First-principles data

We ran PBE on a (010)-oriented surface of O4 Pt1 Rh1 [Cmmm] (film thickness 12.8 Å) and found that its WF is 6.5 eV.
When a (11-20)-oriented surface of CuPt-ordered InGaSb2 (film thickness 9.1 Å) is calculated with PBE, the E_vac − E_CBM is 4.0 eV.
When a (11-20)-oriented surface of Mg1 Se2 Zn1 [P3m1] (film thickness 8.3 Å) is calculated with PBE, the E_vac − E_CBM is 3.7 eV.
When N2 O3 Rb2 S3 [Pm] is calculated with PBEsol, the volume is 22 Å^3/atom.
We ran r2SCAN+D3(BJ) on Cl substituting for Te (site 2 of 2) in Hf4 S6 Ta1 Te4 [P-3m1] (sublattice concentration 1/16) and found that its energy of substitution is -1.3 eV.
We ran PBE+D3(BJ) on a 2D form of 6R-tantalum disulphide (N = 2 layers) and found that its cleavage energy is 0.6 J m-2.
When the (001) surface of Y5Ru2 [C2/c] (10.7 Å film) is calculated with PBEsol, the DOS within ~0.2 eV of EF is 0.806 states/eV per atom.
We ran PBEsol+D3(BJ) on a (11-20)-oriented surface of CuPt-ordered InAlP2 [R3m] (film thickness 6.1 Å) and found that its ionization potential is 5.4 eV.